DFT results

Formula  Symmetry  Case  Theory  Result
Mn-Fe-Ni compound Mn3FeNi12  P4/mmm, #123  (001) plane strained biaxially by +4.5%, remaining dimensions unchanged  MEAM (force field)  energy relative to the unstrained structure 48.72 meV/atom; mean in-plane normal stress in the tension-positive convention 13.77 GPa
ordered Hf0.75Ti0.25N  P21/m, #11  +1.2% equibiaxial strain in (100)  PET-OMat-S (machine-learned potential)  energy relative to the unstrained structure 4.782 meV/atom; mean in-plane normal stress in the tension-positive convention 5.566 GPa
Cu2O (dicopper oxide)  Pn-3m, #224  [110] axis strained uniaxially by +4.5%  MACE-MPA-0 (machine-learned potential)  energy relative to the unstrained structure 1.708 meV/atom; uniaxial normal stress (compression negative) 0.878 GPa
K2SnTe3  Cmce  -2.25% biaxial strain in the (010) plane  PBE  energy relative to the unstrained structure 4.431 meV/atom; mean in-plane normal stress in the tension-positive convention -0.803 GPa
WN2 (tungsten dinitride)  Fd-3m, #227  [001] axis strained uniaxially by +1.5%  PET-MAD-S 1.6 (machine-learned potential)  energy relative to the unstrained structure 0.820 meV/atom; uniaxial normal stress (compression negative) 0.642 GPa
HgO (mercury oxide)  P3221, #154  uniaxial strain ∥ [1-100]: +1.5%, transverse dimensions constant  PBE+D3  energy relative to the unstrained structure 0.947 meV/atom; uniaxial normal stress (compression negative) 1.198 GPa
SiO2  Pna21  +1.5% biaxial strain in the (001) plane  non-SCC DFTB (tight binding)  energy relative to the unstrained structure 1.092 meV/atom; mean in-plane normal stress in the tension-positive convention 0.836 GPa
rock-salt TiN  Fm-3m  +0.75% biaxial strain in the (001) plane  GFN1-xTB (tight binding)  energy relative to the unstrained structure 1.621 meV/atom; mean in-plane normal stress in the tension-positive convention 2.777 GPa
ordered Ga0.5Al0.5As  R3m, #160  -1.6% equibiaxial strain in (0001)  MACE-MPA-0 (machine-learned potential)  energy relative to the unstrained structure 6.105 meV/atom; mean in-plane normal stress in the tension-positive convention -2.655 GPa
ordered Sn0.4375Si0.5625  R3m, #160  -4.5% equibiaxial strain in (0001)  GFN1-xTB (tight binding)  energy relative to the unstrained structure 31.93 meV/atom; mean in-plane normal stress in the tension-positive convention -4.378 GPa
lithium tin carbide (Li2Sn2C3)  R3m, #160  -0.8% equibiaxial strain in (0001)  PET-OMAD-S (machine-learned potential)  energy relative to the unstrained structure 1.194 meV/atom; mean in-plane normal stress in the tension-positive convention -1.766 GPa
SrHfO3  Imma  +1% uniaxial strain along [100]  PET-MAD-S 1.6 (machine-learned potential)  energy relative to the unstrained structure 1.008 meV/atom; uniaxial normal stress (compression negative) 2.382 GPa
TaN (tantalum mononitride)  P-62m, #189  (0001) plane strained biaxially by +3%, remaining dimensions unchanged  PET-OMAD-S (machine-learned potential)  energy relative to the unstrained structure 42.30 meV/atom; mean in-plane normal stress in the tension-positive convention 19.03 GPa
L10 PdZn  P4/mmm, #123  [100] axis strained uniaxially by -2%  MACE-MPA-0 (machine-learned potential)  energy relative to the unstrained structure 1.931 meV/atom; uniaxial normal stress (compression negative) -2.338 GPa
spinel lithium zinc niobate  -  -1% equibiaxial strain in (100)  PBEsol  energy relative to the unstrained structure 1.683 meV/atom; mean in-plane normal stress in the tension-positive convention -2.159 GPa
Ti3VC2N2  Cm  -3.6% biaxial strain in the (001) plane  GFN1-xTB (tight binding)  energy relative to the unstrained structure 33.47 meV/atom; mean in-plane normal stress in the tension-positive convention -17.70 GPa